compound, space group, functional, remark, result
ZrPd2In, Fm-3m, DFT-r2SCAN, -, density of states within about 0.2 eV of the Fermi energy 0.652 states/eV per atom; average electron speed at the Fermi level 4.182 10⁵ m/s; Voigt–Reuss–Hill shear modulus 38.25 GPa; polycrystalline Young's modulus (Hill) 105.9 GPa; elastic stiffness constant C11 175.8 GPa; elastic stiffness constant C12 140.6 GPa
As2SSe2, R-3m, rVV10, -, Voigt–Reuss–Hill shear modulus 26.34 GPa; polycrystalline Young's modulus (Hill) 65.63 GPa; elastic stiffness constant C11 113.8 GPa; elastic stiffness constant C12 26.78 GPa; elastic stiffness constant C13 23.82 GPa
CdCu₂Ti₆, "Fmmm, No. 69", DFT-PBEsol, doubtful: the cell and its end members may not have kept one structure, mixing energy relative to Ti₂Cd and Ti₂Cu in the I4/mmm structure 50.37 meV per atom
CoIrNbRu, "Pmmm, No. 47", DFT-PBEsol, -, bulk modulus 299 GPa